Simulation summary

Q: What does PBE give for GaAl2 (space group C2/m)?
A: The minimum nearest-neighbour distance is 2.850 angstrom.

Task: estimate the PBEsol result for Ti2GeSi3 (space group P2/c).
Answer: minimum nearest-neighbour distance 2.523 angstrom

Q: What does PBEsol give for the rock-salt potassium chloride(001) surface (space group Fm-3m) (9.4 Å thin film) (remark: doubtful)?
A: The minimum nearest-neighbour distance is 3.089 angstrom.

Task: estimate the PBEsol result for CdBiO2Br (space group P21/m).
Answer: minimum nearest-neighbour distance 2.131 angstrom